DFT results

| Crystal | Space group | Functional | Result | lab value |
|---|---|---|---|---|
| NaGaH₄ | P3₁21, trigonal | r²SCAN | crystal density 2.09 g cm⁻³; decomposition energy (negative if stable) 9 meV per atom; cohesive energy per atom 2.37 eV/atom | - |
| ScZr₂Ni₉ | R3̄m, rhombohedral | r²SCAN | crystal density 8.24 g cm⁻³; decomposition energy (negative if stable) 7 meV per atom; cohesive energy per atom 5.19 eV/atom; electronic DOS g(EF) 0.58 per eV per atom | - |
| Hg₂SnSe₄ | Pmn2₁, orthorhombic | r²SCAN | crystal density 6.69 g cm⁻³; decomposition energy (negative if stable) 11 meV per atom; cohesive energy per atom 2.36 eV/atom | Hg2SnSe4 (thiogallate (defect chalcopyrite), I-4): density 7.03 g/cm³ |
| Ti₅Sn₃ | P6₃/mcm, hexagonal | r²SCAN | crystal density 6.51 g cm⁻³; decomposition energy (negative if stable) -5 meV per atom; cohesive energy per atom 4.54 eV/atom; electronic DOS g(EF) 0.67 per eV per atom | - |